rev-vdW-DF2 predicts that CsNO₂ (P3₁21, no. 152) has an atomic volume of 19.8 Å³ per atom.

HSE06 hybrid DFT gives Zn₂HfO₄ (P4₁22, no. 91) a total (electronic + ionic) dielectric constant of 15.1.

r2SCAN meta-GGA gives Mn₂AgZn₉ (P4/mmm, no. 123) a heat of formation of -0.07 eV per atom.

phonons alone in r2SCAN, at 300 K gives MgSc2S3 (P-3m1) an electronic mean free path ℓ at T = 300 K from r²SCAN, with any spin–orbit coupling correction included of 4.3 nm and a ρph(300 K) of 70.19 μΩ cm.

HSE06+D3 predicts that AgScS₂ (R3m, no. 160) has a total (electronic + ionic) dielectric constant of 14.8.

r2SCAN0 predicts that LuMoO₄ (P2/c, no. 13) has an atomic volume of 11.5 Å³ per atom.

r2SCAN meta-GGA gives the (101) surface of Zr3Si (P42/n) a surface formation energy of 1.85 J/m2.

Boltzmann equation in r2SCAN+rVV10 gives ordered Mg₂Ge₀.₅Si₀.₅ (R3̄m, no. 166) a ratio of coherence conductivity κc to total lattice thermal conductivity κL at 300 K (BTE with the r2SCAN functional) of 3.12 %, a κL anisotropy (max/min) at 300 K from the r²SCAN phonon BTE of 1.12, a minimum over directions of the lattice thermal conductivity κl at 300 K from r2SCAN Boltzmann transport of 6.61 W m⁻¹ K⁻¹, an average phonon broadening relative to mode frequency at 300 K from the BTE with the r2SCAN functional of 1.26 % and an average lattice thermal conductivity at 300 K from the Boltzmann transport equation with r2SCAN of 7.13 W m⁻¹ K⁻¹.

DFT (PBEsol) predicts that Li₂ZrWO₆ (R3, no. 146) has a shear modulus of elasticity of 75 GPa and an E-modulus of 184 GPa.

Boltzmann equation in PBEsol gives Ag2InAlSe2S2 (C2) (temperature: 300) a PBEsol-BTE ⟨κ_lat⟩ at 300 K of 0.56 W m⁻¹ K⁻¹, a phonon thermal conductivity κph in the direction where it is lowest, from the Boltzmann equation with the PBEsol functional at 300 K of 0.47 W m⁻¹ K⁻¹, a lattice thermal conductivity anisotropy κ_max/κ_min at 300 K (PBEsol, BTE) of 1.46, a mean relative phonon linewidth at 300 K (BTE, PBEsol) of 5.38 % and a fraction of lattice thermal conductivity due to wave-like tunneling at 300 K from the Boltzmann transport equation with PBEsol of 18.88 %.

Meep, on r2SCAN gives HfZr₅C₅ (C2/m, no. 12) a wire-grid polarizer extinction ratio at 248 nm of 36.8 dB and a transmittance of the wire-grid polariser at a wavelength of 248 nm of 43 %.

r2SCAN with the coupling to phonons gives CuNb₂CS₂ (P3m1, no. 156) a γ (r2SCAN, with SOC correction if any) of 5.77 mJ/(mol K²).

HSE06 hybrid DFT predicts that La₂Pt₂O₇ (Fd3̄m, no. 227) has a calculated energy gap of 2.51 eV.

r2SCAN+rVV10 gives a (110)-oriented Ba₅Sb₂O₂ surface (P4/mmm, no. 123) a surface formation energy of 0.66 J/m2.

r2SCAN+rVV10 predicts that a (112̄0)-oriented CdGa₄As₄S surface (R3m, no. 160) has a surface formation energy of 0.78 J/m2.

r2SCAN meta-GGA predicts that La₉Pb₃C₂ (P3̄m1, no. 164) has an atomic volume of 29.8 Å³ per atom.